Within r2SCAN, orthorhombic In1 P1 Pd2 in Pmn21 is found to have a calculated band gap of 0.0 eV.